DFT results

r2SCAN+rVV10 gives a (20-1) slab of AgGa15Ge4Sb8Te4 [No. 8] a surface energy of 0.70 J/m². r2SCAN+rVV10 gives Cu2ZnSnTeSe3 [No. 1] a volume of 24.1 Å³ per atom. the study of adsorption in HSE06+D4 (starting from r2SCAN+rVV10's structures) predicts that a (310) slab of Er2MgSe4 spinel (remark: at this coverage) has an adsorption energy of H by HSE06+D4 of 1.28 eV. r2SCAN meta-GGA predicts that nickel silicide (NiSi64) [No. 166] has a density of 2.38 g/cm³, an energy above competing phases of 28 meV/atom and a cohesive energy of 4.66 eV/atom. an independent-particle absorption spectrum (r2SCAN, shifted to HSE06's gap) predicts that Hg3In2Se6 [C2] (gap: HSE06, wavelength: 589, thickness: 500) has a computed height of the onset of absorption above the band gap of 0.08 eV, a refractive index at 589 nm of 3.07 and a birefringence at 589 nm of 0.072. r2SCAN meta-GGA predicts that perovskite YGaO3 [Pnma] has a density of 6.23 g/cm³, an energy above competing phases of 31 meV/atom and a cohesive energy of 6.07 eV/atom. r2SCAN+rVV10 predicts that a (152) slab of Zn5Te4S [No. 44] has a surface energy of 0.45 J/m². r2SCAN meta-GGA gives GdZnGaGe2 [P3m1] a computed band gap of 0.00 eV. G0W0@HSE06 gives rhombohedral lanthanum aluminate (start: HSE06) a least direct gap by G0W0 from HSE06 of 6.41 eV and an excess of the least direct gap over the band gap by G0W0 from HSE06 of 0.10 eV. In the lab, it shows a band gap of 5.6 eV (perovskite). HSE06 hybrid DFT predicts that Ag2CdSiTe2Se2 [C2] has a computed band gap of 1.33 eV. r2SCAN meta-GGA gives wolframite-type magnesium tungstate [No. 13] a density of 6.91 g/cm³, an energy above competing phases of -99 meV/atom and a cohesive energy of 6.15 eV/atom. When MgWO4 (P2/c) is measured, the density is 6.89 g/cm³. the study of a defect (r2SCAN, against HSE06's band edges) gives an interstitial H atom in Ge3Si [No. 115] a defect's formation energy in mid-gap, under the growth that favours it of 2.07 eV. r2SCAN meta-GGA predicts that tantalum palladium germanide (Ta18PdGe11) [No. 5] has a volume of 16.5 Å³ per atom. HSE06 hybrid DFT gives Bi7MoSb24S48 [No. 8] a computed band gap of 1.31 eV. r2SCAN with spin-orbit coupling predicts that stannite CuZn2InS4 [No. 121] has a spin splitting at the valence edge in r2SCAN of 0.000 meV, a linear coefficient of the valence edge's spin splitting in r2SCAN of 0.07 eV Å, a share of Rashba's pattern in the valence edge's spins in r2SCAN of 0.00 %, a spin splitting at the conduction edge in r2SCAN of 0.000 meV and a linear coefficient of the conduction edge's spin splitting in r2SCAN of 0.02 eV Å. r2SCAN+rVV10 gives magnesium cadmium selenide (Mg4CdSe5) [No. 82] a density of 3.79 g/cm³, an energy above competing phases of 19 meV/atom and a cohesive energy of 3.51 eV/atom.